DFT results

Sr<sub>2</sub>PtPd<sub>3</sub>Ga<sub>4</sub> (P-4m2) by DFT (PBEsol) -> mean density of states in a window of roughly ±0.4 eV centred on E<sub>F</sub> 0.516 states/eV per atom
MoPd<sub>12</sub> (Im-3), Mo<sub>Pd</sub><sup>0</sup> defect, supercell size: 26 atoms by HSE06 hybrid DFT -> mean density of states in a window of roughly ±0.4 eV centred on E<sub>F</sub> 0.602 states/eV per atom